{"formula": "Zn₅Al₄", "sg": "#139", "xc": "r2SCAN", "position of the reflectivity dip [nm]": 600, "reflectivity at the dip wavelength [%]": 72}
{"formula": "PtO(PO₄)", "sg": "#15", "xc": "r2SCAN", "position of the reflectivity dip [nm]": 690, "reflectivity at the dip wavelength [%]": 11}
{"formula": "SrLa₂Ru", "sg": "#160", "xc": "r2SCAN", "position of the reflectivity dip [nm]": 420, "reflectivity at the dip wavelength [%]": 49}
{"formula": "Mn₄Al₁₃Si₄", "sg": "#216", "xc": "r2SCAN", "position of the reflectivity dip [nm]": 620, "reflectivity at the dip wavelength [%]": 52}
{"formula": "TaNbGaB", "sg": "P-3m1", "xc": "r2SCAN", "position of the reflectivity dip [nm]": 480, "reflectivity at the dip wavelength [%]": 44}
{"formula": "K2PdVSe4", "sg": "Fddd", "xc": "r2SCAN+rVV10", "position of the reflectivity dip [nm]": 480, "reflectivity at the dip wavelength [%]": 24}
{"formula": "BaPdGeSi₂", "sg": "#107", "xc": "r2SCAN", "position of the reflectivity dip [nm]": 600, "reflectivity at the dip wavelength [%]": 45}
{"formula": "MgPdCuGa", "sg": "F-43m", "xc": "r2SCAN", "position of the reflectivity dip [nm]": 520, "reflectivity at the dip wavelength [%]": 17}
{"formula": "Sc4RuCu3", "sg": "P4/mmm", "xc": "r2SCAN", "position of the reflectivity dip [nm]": 420, "reflectivity at the dip wavelength [%]": 34}
{"formula": "ScTi₄Rh₅", "sg": "#123", "xc": "r2SCAN", "position of the reflectivity dip [nm]": 530, "reflectivity at the dip wavelength [%]": 42}
{"formula": "YRh2Au", "sg": "P4/mmm", "xc": "r2SCAN", "position of the reflectivity dip [nm]": 560, "reflectivity at the dip wavelength [%]": 47}
{"formula": "BaPdPtAu3", "sg": "P-6m2", "xc": "r2SCAN", "position of the reflectivity dip [nm]": 560, "reflectivity at the dip wavelength [%]": 48}
{"formula": "Mg₂Hf₂Rh₃", "sg": "#166", "xc": "r2SCAN", "position of the reflectivity dip [nm]": 650, "reflectivity at the dip wavelength [%]": 49}
{"formula": "La₂Zn₃InAl₄", "sg": "#115", "xc": "r2SCAN", "position of the reflectivity dip [nm]": 490, "reflectivity at the dip wavelength [%]": 57}
{"formula": "SrLaGa₂", "sg": "#11", "xc": "r2SCAN", "position of the reflectivity dip [nm]": 650, "reflectivity at the dip wavelength [%]": 45}
{"formula": "Zr₄PTe₄", "sg": "#12", "xc": "r2SCAN+rVV10", "position of the reflectivity dip [nm]": 400, "reflectivity at the dip wavelength [%]": 35}
{"formula": "LaMg₇Ni₅", "sg": "#44", "xc": "r2SCAN", "position of the reflectivity dip [nm]": 510, "reflectivity at the dip wavelength [%]": 53}
{"formula": "YMnIr", "sg": "#74", "xc": "r2SCAN", "position of the reflectivity dip [nm]": 490, "reflectivity at the dip wavelength [%]": 47}
{"formula": "CaOsSi", "sg": "#129", "xc": "r2SCAN", "position of the reflectivity dip [nm]": 580, "reflectivity at the dip wavelength [%]": 31}
{"formula": "YPd₆Sn₄", "sg": "#187", "xc": "r2SCAN", "position of the reflectivity dip [nm]": 660, "reflectivity at the dip wavelength [%]": 50}
{"formula": "ScZnSi", "sg": "#62", "xc": "r2SCAN", "position of the reflectivity dip [nm]": 450, "reflectivity at the dip wavelength [%]": 46}
{"formula": "YMg3Cu2", "sg": "P63/mmc", "xc": "r2SCAN", "position of the reflectivity dip [nm]": 520, "reflectivity at the dip wavelength [%]": 52}
{"formula": "La3Sn2Ge2", "sg": "Immm", "xc": "r2SCAN", "position of the reflectivity dip [nm]": 600, "reflectivity at the dip wavelength [%]": 41}
{"formula": "YMgSe2", "sg": "R3m", "xc": "r2SCAN", "position of the reflectivity dip [nm]": 450, "reflectivity at the dip wavelength [%]": 20}
{"formula": "ε1-Cu3Ge", "sg": "Pmmn", "xc": "r2SCAN", "position of the reflectivity dip [nm]": 650, "reflectivity at the dip wavelength [%]": 49}
{"formula": "InTiSe₂", "sg": "#187", "xc": "r2SCAN", "position of the reflectivity dip [nm]": 440, "reflectivity at the dip wavelength [%]": 25}
{"formula": "Y₂Rh₅SnSi₂", "sg": "#127", "xc": "r2SCAN", "position of the reflectivity dip [nm]": 390, "reflectivity at the dip wavelength [%]": 37}
{"formula": "Sc₆Ir₅Sn", "sg": "#71", "xc": "r2SCAN", "position of the reflectivity dip [nm]": 450, "reflectivity at the dip wavelength [%]": 31}
{"formula": "Ti₂NbIr₅", "sg": "#55", "xc": "r2SCAN", "position of the reflectivity dip [nm]": 520, "reflectivity at the dip wavelength [%]": 57}
{"formula": "Ba₃In₂Sn₉", "sg": "#71", "xc": "r2SCAN", "position of the reflectivity dip [nm]": 460, "reflectivity at the dip wavelength [%]": 60}
{"formula": "tetragonal platinum(II) oxide", "xc": "r2SCAN", "position of the reflectivity dip [nm]": 660, "reflectivity at the dip wavelength [%]": 28}
{"formula": "Ti₃Fe₂In", "sg": "#123", "xc": "r2SCAN", "position of the reflectivity dip [nm]": 440, "reflectivity at the dip wavelength [%]": 47}